With effective-mass theory with HSE06 parameters and dopant level, in ionisation statistics, we obtain for GaAs with 1×10¹⁴ cm⁻³ Ge at +0.3% strain a freeze-out temperature Tf of 46.3 K.
Calculations on Si:Al ([Al] = 4×10¹³ cm⁻³, strain ε = +0.33%) with effective-mass theory with HSE06 parameters and dopant level, in ionisation statistics yield a freeze-out temperature Tf of 57.0 K.
Calculations on GaP:Mg ([Mg] = 1×10¹³ cm⁻³, ε = +0.45%) with effective-mass theory with HSE06 parameters and dopant level, in ionisation statistics yield a freeze-out temperature Tf of 51.2 K.